First-principles data

formula; symmetry; case; method; remark; result
rhombohedral AuBaMgZn; R3m, #160; neutral antisite Mg on the Au sublattice (MgAu), 32 atoms per supercell, pure elements as reference; r2SCAN+SOC; doubtful: it includes the strain energy of another functional's geometry; formation energy E_f 1.83 eV
Sc6Hf3TiN8; Cm; -; GAM; doubtful: it includes the strain energy of another functional's geometry; E_f -1.06 eV per atom
trigonal AlGaP2; P3m1, #156; neutral P monovacancy (VP) (next to 3 Al and 1 Ga), calculated in a cell of 36 atoms; r2SCAN meta-GGA; -; "average outward displacement of the defect's nearest neighbors -0.155 Å; largest atomic shift in the host crystal 0.165 Å"
trigonal Ag2BaMgO8V2; P-3, #147; substitutional Zr impurity at the vanadium site (Zr_V), Zr doping level: 25%; r2SCAN meta-GGA; -; "total magnetization of the cell 1 Bohr magnetons; max. atomic spin moment ms 0.312 Bohr magnetons"